Computed values

We ran LAK on r2SCAN geometries on an In atom (bonded to 5 O; 3.55 Å from the defect) at an O vacancy (charge 0; the missing O was bonded to 1 In, 1 Ga and 1 Zn; nearest metals Ga at 1.5 Å, In at 1.7 Å, Zn at 2.3 Å, In at 3.2 Å and Zn at 3.4 Å) in In-Ga-Zn oxide (amorphous, 4:2:3 metal atomic ratio) (remark: such values missed their lab check, which had only other elements; a learned potential made the glass) and found that its quadrupole coupling C_Q of ¹¹⁵In is 187 MHz.

When the product complex (PC) for the ligand exchange RhCl3(g) + BH3(g) → RhHCl2(g) + BH2Cl(g) (total electron spin 0) is calculated with ωB97X-D3(BJ), the Rh-B distance (additional bond between the two reactants) is 1.90 Å, the Rh-B Mayer bond order (additional bond between the two reactants) is 0.88, the Rh-H distance (additional bond between the two reactants) is 1.78 Å, the Rh-H Mayer bond order (additional bond between the two reactants) is 0.27 and the total Hirshfeld charge on the first reactant's atoms is -0.11 e.

We ran PBEsol + non-self-consistent spin-orbit coupling on rescaled r2SCAN geometries on a free-standing [100] nanowire (d = 0.82 nm) of intermetallic RhAl in No. 221 (periodic Al6Rh6 cell of 12 atoms, current parallel to the wire, at 300 K) (remark: not checked against measurements) and found that its ballistic conductance is 5.87 G₀, its ballistic conductance per cross-sectional area is 0.858 ×10¹⁵ S/m², its ratio to the bulk's ballistic conductance per area is 1.79 and its ratio to the bulk's conductivity (at the same constant relaxation time) is 1.42.

When the gas-phase ion-pair formation e⁻ + n-Si4H10 → SiH3SiH2SiH2⁺ + SiH3⁻ + e⁻ (parent molecule: tetrasilane) is calculated with CCSD(T)//ωB97X-D3(BJ) (remark: not checked against measurements), the thermochemical threshold energy at 0 K is 8.69 eV.

We ran r2SCAN+rVV10 on the reaction TiCl4 → TiCl3* + Cl* at a full inhibitor layer of aniline (bound by aniline → C6H6N* + ½ H2; 1.9 per nm²), less one molecule per cell, on bare ruthenium(0001) (1.57 nm² surface unit cell) (remark: not checked against measurements; other bonds change too) and found that its reaction energy (from the separated reactants to the adsorbed products) is -3.65 eV.

When cleavage on the (110) plane of InSb in F-43m is calculated with DFT (r2SCAN) (remark: this method missed its lab check; leaves out plastic flow and lattice trapping), the Griffith mode-I fracture toughness (lowest over the crack front's directions) is 0.226 MPa m^0.5 and the Griffith mode-I fracture toughness (highest over the crack front's directions) is 0.242 MPa m^0.5.

When the surface reaction MoO2Cl2(ads) + B(ads) → MoO2Cl(ads) + BCl(ads) on Mo(111) is calculated with RPBE//rev-vdW-DF2 (remark: the barrier may be too low, as DFT didn't follow the whole path), the activation barrier from the separately adsorbed reactants is 0.81 eV.

We ran PBEsol ΔSCF on r2SCAN+rVV10 geometries on an N atom (bonded to 2 C and Nb; N-C 1.45 Å, N-Nb 1.99 Å) of gaseous pentakis(dimethylamido)niobium (Nb(NMe2)5) (isolated molecule) (remark: its lab check passed, but lacked some of these elements) and found that its core-level N 1s binding energy (from the vacuum level, calibrated to one measured line) is 403.27 eV and its core-level N 1s binding-energy shift (relative to N bonded to 3 H in gaseous NH3) is -2.25 eV.

We ran r2SCAN+rVV10 on tetragonal (P42/nmc) Hf0.75Zr0.25O2 (stress-free, one quasi-random Hf24Zr8O64 cell) and found that its effective coordination number of Hf is 6.6, its mean bond length of Hf is 2.140 Å, its effective coordination number of Zr is 6.7, its mean bond length of Zr is 2.152 Å, its effective coordination number of O is 3.3 and its mean bond length of O is 2.143 Å.

We ran ωB97M-V/SMD//B3LYP-D4 on the H2SO4-assisted Si-O hydrolysis step in aqueous etching of SiO2 (modeled by the Si(OH)2F-OSiH3 cluster) (3 more waters included explicitly, 1 mol dm⁻³ etchant with its components already associated, proceeds associatively) (remark: this method missed its lab check) and found that its electronic energy of the reactant complex relative to the separated reactants is -49.6 kJ/mol, its electronic energy of the first transition state relative to the separated reactants (Si-O forms) is -14.5 kJ/mol, its electronic energy of the first intermediate relative to the separated reactants (adduct) is -28.5 kJ/mol, its electronic energy of the second transition state relative to the separated reactants (H transfer) is -7.7 kJ/mol, its electronic energy of the second intermediate relative to the separated reactants (adduct) is -16.2 kJ/mol and its electronic energy of the third transition state relative to the separated reactants (H transfer) is -8.3 kJ/mol.

We ran DFT (r2SCAN) on antipolar o-ZrO2 (Pbca) containing 6.25% La and 6.25% Y on a cation basis plus compensating V_O on 3.12% of the O sublattice (no applied stress, one SQS realization with cell contents Zr28La2Y2O62) (remark: not checked against measurements; the polar phase is strongly distorted) and found that its energy relative to the polar Pca21 phase is 2.1 meV per formula unit.

We ran CCSD(T)//ωB97X-D3(BJ) on the gas-phase dissociative electron attachment e⁻ + GaMe2F → GaMe2⁻ + F (remark: not checked against measurements) and found that its thermochemical threshold energy at 0 K is 4.85 eV.